Simulation summary

Q: What does r²SCAN+rVV10 give for PtNb2Te6 (C2/m)?
A: The density of states within about 0.4 eV of the Fermi level is 0.288 states/eV per atom, the shear modulus (Hill average) is 16.82 GPa, the Young's modulus (Hill average) is 43.14 GPa and the Poisson's ratio (Hill average) is 0.283.

Q: What does r²SCAN give for Ti6C3N2 (No. 12)?
A: The density of states within about 0.4 eV of the Fermi level is 0.348 states/eV per atom.